First-principles data

crystal, case, method, remark, Cl–Sn bond length [Å], vertical distance above the highest heavy atom of the adsorbate-free surface [Å]
"clean (010) face of orthorhombic NiSi (Pnma, shortest axis b)", "Cl atom (bonded to Sn) of intact adsorbed SnCl4, surface coverage 0.89 nm⁻²", r2SCAN+rVV10, "the thin slab distorts; the surface is metastable, as it has a lower form; partly dissociated, with a bond stretched by over 18%; at best metastable, as a reacted form is lower", 2.35, 4.6